| Crystal | Case | Method | Remark | Permanent energy change of the relaxed substrate and any sputtered or scattered species at rest, referenced to the unbombarded substrate and free projectile [eV] |
|---|---|---|---|---|
| Cl/Si(100) at a coverage of 10.2 atoms/nm² (starting from the clean p(2×2) buckled-dimer surface) | one impact of a neutral 25 eV Xe atom, incident along the surface normal, aim point 0.1 Å from the topmost Si, trajectory 1.85 Å from Cl (1.0 Å above the top) and 0.10 Å from a top Si, T = 0 K | DFT-r2SCAN | not checked against measurements; one trajectory, not a mean | 3.02 |